- GaMnPo2 [P-3m1, No. 164]: DFT (r2SCAN) formation energy -0.3 eV per atom
- Cu2TcF6 [P-31m]: hybrid DFT (HSE06) calculated least direct gap 1.91 eV